Simulation summary

PBE0-D3(BJ)//ωB97X-D3(BJ) gives gaseous TaMeCl (name: chloro(methyl)tantalum) (remark: not checked against measurements; a ground state's spin is unsure) a vertical ionization energy of 7.39 eV, an adiabatic ionization energy of 6.98 eV, a vertical electron affinity of 0.92 eV, an adiabatic electron affinity of 0.99 eV and an anion vertical detachment energy of 1.18 eV.